Computed values

* O vacancy near the interface of SiO2 on polar GaN surfaces, 1.2 Å inside the a-SiO2 layer, measured from interface 1 with the Ga-face (0001) of GaN, site bonded to 1 Ga atoms and 1 Si atoms: hybrid DFT (HSE06) (remark: one site in one model; shallow levels aren't counted) lowest-energy charge state with the Fermi level at the GaN valence band edge 2 e, charge state with the lowest formation energy for EF at the CBM of GaN 0.00 e